Computed values

Within PBEsol, a molybdenum substitutional on titanium in TiNbAlC (P-3m1, #164) (1 of 8 replaced) (remark: doubtful) is found to have a substitution energy E<sub>sub</sub> of 0.63 eV.
A germanium substitutional on tin (site 2 of 5) in NaSn<sub>2</sub> (C2/m, #12) (1 of 16 replaced) was studied in r2SCAN (remark: doubtful: it includes the strain energy of another functional's geometry), where its substitution energy E<sub>sub</sub> equals 0.26 eV.
A nitrogen substitutional on oxygen (next to 4 La) in lanthanum zirconate pyrochlore (1 of 28 replaced) was studied in SevenNet-l3i5 (machine-learned potential), where its substitution energy E<sub>sub</sub> equals 5.14 eV.
Within MACE-MPA-0 (machine-learned potential), a carbon substitutional on boron (next to 6 B) in icosahedral boron arsenide (B<sub>6</sub>As) (1 of 24 replaced) is found to have a substitution energy E<sub>sub</sub> of 1.30 eV.
A zirconium substitutional on tin in SnOS (P2<sub>1</sub>3, #198) (1 of 8 replaced) was studied in PBEsol, where its substitution energy E<sub>sub</sub> equals -5.00 eV.
A germanium substitutional on silicon (site 1 of 3) in HfTi<sub>3</sub>Si<sub>8</sub> (C222, #21) (1 of 16 replaced) was studied in PET-OMat-S (machine-learned potential), where its substitution energy E<sub>sub</sub> equals 0.27 eV.
Within PET-MAD-S 1.6 (machine-learned potential), a sulfur substitutional on nitrogen (next to 1 Al and 5 Sc) in Sc<sub>3</sub>AlN<sub>4</sub> (Cmmm, #65) (1 of 16 replaced) is found to have a substitution energy E<sub>sub</sub> of 1.72 eV.
An indium substitutional on germanium in GeSi<sub>2</sub>O<sub>6</sub> (C2, #5) (1 of 4 replaced) was studied in PET-OMat-S (machine-learned potential), where its substitution energy E<sub>sub</sub> equals 2.68 eV.
A mercury substitutional on aluminum in InAlSb<sub>2</sub> (R3m, #160) (1 of 7 replaced) was studied in SevenNet-0+D3(BJ) (machine-learned potential), where its substitution energy E<sub>sub</sub> equals 0.28 eV.
A hafnium substitutional on scandium (site 1 of 2) in ScAlN<sub>2</sub> (P-3m1, #164) (1 of 12 replaced) was studied in r2SCAN+rVV10, where its substitution energy E<sub>sub</sub> equals 0.13 eV.
An aluminum substitutional on silicon (next to 1 Ge and 3 Si) in GeSi<sub>3</sub> (P2/m, #10) (1 of 24 replaced) was studied in r2SCAN+SOC (remark: doubtful: it includes the strain energy of another functional's geometry), where its substitution energy E<sub>sub</sub> equals 0.77 eV.
A gallium substitutional on silicon in silicon carbide (R-3m, #166) (1 of 14 replaced) was studied in PET-MAD-S 1.6 (machine-learned potential), where its substitution energy E<sub>sub</sub> equals 1.24 eV.
Within r2SCAN, a titanium substitutional on aluminum (site 3 of 6) in GaAl<sub>6</sub>P<sub>7</sub> (Cm, #8) (1 of 18 replaced) is found to have a substitution energy E<sub>sub</sub> of 0.85 eV.
A tungsten substitutional on molybdenum in TaMoS<sub>4</sub> (P-6m2, #187) (+1% biaxial strain in the (0001) plane, 1/4 doping) was studied in LDA (remark: doubtful: it includes the strain energy of another functional's geometry), where its substitution energy E<sub>sub</sub> equals 0.16 eV.
A sulfur substitutional on nitrogen in Al<sub>2</sub>NP (P3m1, #156) (1 of 9 replaced) was studied in MACE-MPA-0 (machine-learned potential), where its substitution energy E<sub>sub</sub> equals 0.01 eV.
Zn substituting for In in Sc3InN4 (R-3m) (1 in 4) was studied in PBEsol, where its substitution energy E<sub>sub</sub> equals 0.88 eV.
As substituting for S in Cd2SSe (P3m1) (1 in 9) was studied in PET-OMat-S (machine-learned potential), where its substitution energy E<sub>sub</sub> equals 1.67 eV.
Within PBEsol, a zinc substitutional on indium in InAl<sub>3</sub>AsSb<sub>3</sub> (R3m, #160) (1 of 4 replaced) is found to have a substitution energy E<sub>sub</sub> of 0.07 eV.
A bismuth substitutional on tin (next to 3 S and 3 Se) in a sheet of Sn<sub>3</sub>S<sub>2</sub>Se<sub>4</sub> (1 of 9 replaced) was studied in PBE, where its substitution energy E<sub>sub</sub> equals 0.97 eV.
Br substituting for S in Hf2S (Cmcm) (under -0.75% of biaxial strain in the (11-20) plane, 1 in 8) was studied in PBE, where its substitution energy E<sub>sub</sub> equals 2.60 eV.
A thallium substitutional on cesium in CLYC (cesium lithium yttrium chloride) (1 of 8 replaced) was studied in r2SCAN, where its substitution energy E<sub>sub</sub> equals 2.54 eV.
A nickel substitutional on cobalt in L21 FeCo<sub>2</sub>Ge (1 of 16 replaced) was studied in MACE-MPA-0 (machine-learned potential), where its substitution energy E<sub>sub</sub> equals 0.17 eV.
Within PET-OMat-S (machine-learned potential), a niobium substitutional on titanium in Hf<sub>2</sub>TiC<sub>3</sub> (P-3m1, #164) (1 of 4 replaced) is found to have a substitution energy E<sub>sub</sub> of 0.14 eV.
Within PET-MAD-S 1.6 (machine-learned potential), an aluminum substitutional on indium in α-copper indium diselenide (1 of 8 replaced) is found to have a substitution energy E<sub>sub</sub> of -0.73 eV.